Simulation summary

Within harmonic transition-state theory on r2SCAN+rVV10//rev-vdW-DF2, the bond-breaking step that turns adsorbed NH$_{2}$CH$_{2}$CH$_{2}$NH$_{2}$ into adsorbed NH$_{2}$CH$_{2}$CH$_{2}$NH plus hydrogen adatom on Al/Ni-terminated NiAl(110) (remark: the same calculation in rev-vdW-DF2 missed its lab check on barriers) is found to have a log10 k$_{f}$(200 °C) in s⁻¹ of 5.4, a log10 k$_{f}$(300 °C) in s⁻¹ of 6.7, a log10 k$_{f}$(400 °C) in s⁻¹ of 7.6, a 300 °C reverse rate constant per site at unit coverages, log10(k/s⁻¹) of 4.2 and a log10 of the reactive sticking probability at 300 °C of 0.0.